At the PET-OMat-S (machine-learned potential) level, monoclinic MnSb₄(110) surface (C2/m) (3.9 Å film) shows an E_surf of 0.52 J/m^2.